Computed values

ωB97X-D3(BJ) gives the gas-phase proton-transfer reaction GeH4 + HI → GeH3I + H2 a Ge-H distance (reacting bond in the first reactant) of 1.53 Å, a Ge-H Mayer bond order (reacting bond in the first reactant) of 0.96, a Hirshfeld charge on the Ge in the first reactant of 0.24 e, a H-I distance (reacting bond in the second reactant) of 1.61 Å and a H-I Mayer bond order (reacting bond in the second reactant) of 0.99.

rev-vdW-DF2 predicts that the bond scission of adsorbed CH3NC(CH3)NCH2O that gives CH3NC(CH3)NCHO* and H* on copper (111) has a C-H distance in the transition state (breaking bond) of 1.58 Å, a magnitude of the transition state's imaginary frequency (rigid slab) of 858 cm-1, a net Bader charge on the adsorbate in the transition state of -0.88 e and a zero-point correction to the forward barrier of -0.16 eV.

r2SCAN+rVV10 predicts that Sb/Ru(0001) surface alloy with 0.25 ML Sb in the top layer (remark: the slab's magnetism may be an artefact; the added element's arrangement is assumed) has a work function of 4.60 eV.

r²SCAN predicts that B trapped at a vacancy of Ti in Ti2AlC (P63/mmc) (B next to 3 C, including the vacancy's formation, B taken from B2H6 with release of H2, removed Ti referred to the pure element) (remark: not checked against measurements) has a solution energy (without zero-point energy) of 4.14 eV and a solution energy (with zero-point energy) of 3.81 eV.

LDA predicts that antipolar orthorhombic (Pbca) HfO2 with Al on 3.12% of the cation sites, Gd on 3.12% of the cation sites and compensating vacancies on 1.56% of the O sites (stress-free, one quasi-random Hf30AlGdO63 cell) (remark: not checked against measurements) has an energy relative to the polar Pca21 phase of -20.6 meV per formula unit.

ωB97M-V//r2SCAN+rVV10 predicts that acetic acid adsorbed on amorphous SiO2 with 2.1 OSiMe3 and 2.1 OH per nm² (molecularly adsorbed at 0.69 per nm²) (remark: not checked against measurements; one small patch, and a learned potential made the glass; the surface is metastable, as it has a lower form; at best metastable, as a reacted form is lower in r2SCAN+rVV10) has an adsorption energy (negative if bound) of -0.76 eV.

r2SCAN+rVV10 predicts that a two-layer H-MoTe2 slab in parallel orientation shearing from AbA-BcB to AbA-CaC stacking order (+2% in-plane biaxial strain, sites labeled bottom to top, uppercase for anions and lowercase for cations) (remark: this method missed its lab check) has a width of a shear domain wall (Frenkel-Kontorova model) of 3.32 nm.

r2SCAN with semicore states predicts that an O atom (bonded to 3 Ga at 1.81 to 1.98 Å) (the higher in coupling of 2 such) in amorphous In-Ga oxide (In:Ga = 1:5) (defect-free, quenched sample 2) (remark: such values missed their lab check; a learned potential made the glass) has a quadrupole coupling C_Q of ¹⁷O of 3.64 MHz.